ordered Sn0.1Ge0.3Si0.6 in I-4m2 by GFN1-xTB (tight binding) -> shear modulus (Hill average) 34.23 GPa, Young's modulus (Hill average) 89.49 GPa, elastic constant C11 131.0 GPa, elastic constant C12 41.46 GPa, elastic constant C13 60.44 GPa, elastic constant C33 109.4 GPa
Ag2CdSnTe4 in I-42m by LDA -> shear modulus (Hill average) 11.62 GPa, Young's modulus (Hill average) 32.54 GPa, elastic constant C11 63.42 GPa, elastic constant C12 50.20 GPa, elastic constant C13 50.31 GPa, elastic constant C33 61.34 GPa
Lu2PdZnO6 in R-3 by MACE-MPA-0 (machine-learned potential) -> shear modulus (Hill average) 48.38 GPa, Young's modulus (Hill average) 129.3 GPa, elastic constant C11 230.7 GPa, elastic constant C12 127.2 GPa, elastic constant C13 77.39 GPa, elastic constant C33 181.8 GPa
V4FeNi in P4/mmm by PET-OMat-S (machine-learned potential) -> shear modulus (Hill average) 47.16 GPa, Young's modulus (Hill average) 130.5 GPa, elastic constant C11 228.7 GPa, elastic constant C12 191.8 GPa, elastic constant C13 147.0 GPa, elastic constant C33 258.9 GPa
Cs4RbCuO2S in P4/mmm by GGA-PBEsol -> shear modulus (Hill average) 7.93 GPa, Young's modulus (Hill average) 21.33 GPa, elastic constant C11 39.14 GPa, elastic constant C12 10.04 GPa, elastic constant C13 14.95 GPa
Ca3TaN3 in Cmcm by GGA-PBEsol -> shear modulus (Hill average) 47.28 GPa, Young's modulus (Hill average) 120.0 GPa, Poisson's ratio (Hill average) 0.269, longitudinal speed of sound in a polycrystal 5.540 km/s, transverse speed of sound in a polycrystal 3.114 km/s
Cs3AgO in P6_3/mmc by GGA-PBEsol -> shear modulus (Hill average) 3.89 GPa, Young's modulus (Hill average) 10.00 GPa, elastic constant C11 14.74 GPa, elastic constant C12 4.24 GPa, elastic constant C13 1.66 GPa, elastic constant C33 26.25 GPa
Rh2As2SeS in P2_1 by PET-OMAD-S+D3(BJ) (machine-learned potential) -> shear modulus (Hill average) 84.70 GPa, Young's modulus (Hill average) 214.9 GPa, highest zone-centre vibration of the computed cell 359.5 cm⁻¹, energy of mixing from RhAsS and RhAsSe in the P213 structure 10.98 meV/atom, Poisson's ratio (Hill average) 0.269, longitudinal speed of sound in a polycrystal 5.785 km/s
MgCd2HgSeTe3 in Cm by MACE-MPA-0+D3(BJ) (machine-learned potential) -> shear modulus (Hill average) 11.71 GPa, Young's modulus (Hill average) 32.00 GPa, highest zone-centre vibration of the computed cell 252.9 cm⁻¹, energy of mixing from MgCd3SeTe3 and MgHg3SeTe3 in the Cm structure 0.016 meV/atom, Poisson's ratio (Hill average) 0.366, longitudinal speed of sound in a polycrystal 3.119 km/s
In3PAsSb in C222 by PET-OMat-S (machine-learned potential) -> shear modulus (Hill average) 24.44 GPa, Young's modulus (Hill average) 62.27 GPa, Poisson's ratio (Hill average) 0.274, Vickers hardness (empirical estimate) 3.691 GPa, longitudinal speed of sound in a polycrystal 3.903 km/s, transverse speed of sound in a polycrystal 2.178 km/s
Pb3MgS2Se2 in R-3m by GGA-PBEsol -> shear modulus (Hill average) 29.28 GPa, Young's modulus (Hill average) 75.52 GPa, elastic constant C11 90.10 GPa, elastic constant C12 40.43 GPa, elastic constant C13 46.53 GPa, elastic constant C33 92.21 GPa
Ir2CrGaO8 in Immm by SevenNet-0 (machine-learned potential) -> shear modulus (Hill average) 72.38 GPa, Young's modulus (Hill average) 191.8 GPa, highest zone-centre vibration of the computed cell 712.9 cm⁻¹, energy of mixing from IrGaO4 and IrCrO4 in the Cmmm structure 4.473 meV/atom, Poisson's ratio (Hill average) 0.325, longitudinal speed of sound in a polycrystal 5.868 km/s
Si2SO3 in C2 by GGA-PBEsol -> shear modulus (Hill average) 28.58 GPa, Young's modulus (Hill average) 64.39 GPa, highest zone-centre vibration of the computed cell 1048 cm⁻¹, energy of mixing from SiS2 and SiO2 in the I-42d structure 62.65 meV/atom, Poisson's ratio (Hill average) 0.126, longitudinal speed of sound in a polycrystal 5.436 km/s
CdHgZn6Te8 in P3m1 by Stillinger-Weber (force field) -> shear modulus (Hill average) 19.62 GPa, Young's modulus (Hill average) 52.05 GPa, elastic constant C11 81.18 GPa, elastic constant C12 38.41 GPa, elastic constant C13 33.55 GPa, elastic constant C33 76.05 GPa
Hf4Mo in R-3m by MACE-MPA-0 (machine-learned potential) -> shear modulus (Hill average) 48.91 GPa, Young's modulus (Hill average) 130.5 GPa, elastic constant C11 208.8 GPa, elastic constant C12 99.62 GPa, elastic constant C13 91.09 GPa, elastic constant C33 200.3 GPa
ordered NbAs0.5P0.5 in Cm by PET-MAD-S 1.6 (machine-learned potential) -> shear modulus (Hill average) 94.62 GPa, Young's modulus (Hill average) 237.4 GPa, Poisson's ratio (Hill average) 0.254, longitudinal speed of sound in a polycrystal 6.305 km/s, transverse speed of sound in a polycrystal 3.619 km/s, elastic Debye temperature 467.6 K